Computed values

According to optB88-vdW, PtGa4 (#68) (remark: doubtful) has a density of states within about 0.4 eV of the Fermi energy of 0.371 states/eV per atom. At the PBEsol level, a Cu-on-Co substitution (CuCo) in PtCoO2 (#166) (25% Cu) shows a density of states within about 0.4 eV of the Fermi energy of 0.477 states/eV per atom, a spin polarization near the Fermi level of -16.69 %, a total magnetization of the cell of 1.792 μB and a max. atomic spin moment m_s of 0.647 μB. At the PBEsol level, Pd2GeSi (Pmn21) shows a density of states within about 0.4 eV of the Fermi energy of 0.273 states/eV per atom. At the PBE level, C14 TaFe2 shows a density of states within about 0.4 eV of the Fermi energy of 1.401 states/eV per atom, a max. atomic spin moment m_s of 0.000 μB and a spin polarization near the Fermi level of -9.36 %. At the LDA level, Ga substituting for Si in CsCl-type RuSi (Pm-3m) (1 in 16) shows a density of states within about 0.4 eV of the Fermi energy of 0.163 states/eV per atom. According to rSCAN, the neutral La self-interstitial (La_{i}) in lanthanum hexaboride (#221) (28-atom cell) has a density of states within about 0.4 eV of the Fermi energy of 0.211 states/eV per atom. According to r²SCAN, Ge substituting for Si (site 3 of 4) in TiTaSi4 (Amm2) (12.5% Ge) has a density of states within about 0.4 eV of the Fermi energy of 0.390 states/eV per atom. According to rVV10, a N-on-C substitution (NC) (site 3 of 5) in Si6C5Ge (#1) (1 in 10) has a density of states within about 0.4 eV of the Fermi energy of 0.123 states/eV per atom. According to PBE, Hg substituting for In (site 1 of 2) in CuIn2Te4 (I-4) (1 in 10) (remark: doubtful) has a density of states within about 0.4 eV of the Fermi energy of 0.478 states/eV per atom. According to PBE, Ti2V2Si3Ge (#42) has a density of states within about 0.4 eV of the Fermi energy of 0.642 states/eV per atom. At the r²SCAN level, Ta2WMoC4 (Amm2) shows a density of states within about 0.4 eV of the Fermi energy of 0.517 states/eV per atom. According to PBE, ditantalum silicide (#140) has a density of states within about 0.4 eV of the Fermi energy of 0.581 states/eV per atom. At the PBE level, Pt2S2SeTe (#156) shows a density of states within about 0.4 eV of the Fermi energy of 0.266 states/eV per atom. According to PBE, BaTi2As2O (#123) has a density of states within about 0.4 eV of the Fermi energy of 0.589 states/eV per atom. At the revPBE level, rock-salt nickel(II) oxide (remark: doubtful) shows a density of states within about 0.4 eV of the Fermi energy of 0.932 states/eV per atom. According to PBE, MgSn2ZnO4 (Cmmm) has a density of states within about 0.4 eV of the Fermi energy of 0.149 states/eV per atom. According to GFN1-xTB (tight binding), Si5C3Ge2 (R3m) has a density of states within about 0.4 eV of the Fermi energy of 0.128 states/eV per atom. According to optB88-vdW, a neutral Si-on-Ge antisite (SiGe) in Si2GeC (#115) (32-atom cell) has a density of states within about 0.4 eV of the Fermi energy of 0.181 states/eV per atom. According to PBE, Ti substituting for Hf in HfZrC2 (R-3m) (1 in 7) has a density of states within about 0.4 eV of the Fermi energy of 0.158 states/eV per atom. According to PBEsol, a Cd-on-Ga substitution (CdGa) in Zr3Ga2 (#127) (1 in 12) has a density of states within about 0.4 eV of the Fermi energy of 1.086 states/eV per atom. According to LDA, a N-on-O substitution (NO) (site 2 of 4) in CdSn5O6 (#25) (16.7% N) (remark: doubtful: the average over energy may be far from the value at the Fermi level itself, and can even change the other way) has a density of states within about 0.4 eV of the Fermi energy of 0.163 states/eV per atom. At the revTPSS level, a Mo-on-Ta substitution (MoTa) (8-fold site) in hexagonal pentatantalum trisilicide (1 in 20) shows a density of states within about 0.4 eV of the Fermi energy of 0.606 states/eV per atom. According to PBE, La3Sn7 (#65) has a density of states within about 0.4 eV of the Fermi energy of 0.541 states/eV per atom. At the LAK level, fcc Ir (Fm-3m) shows a density of states within about 0.4 eV of the Fermi energy of 0.935 states/eV per atom.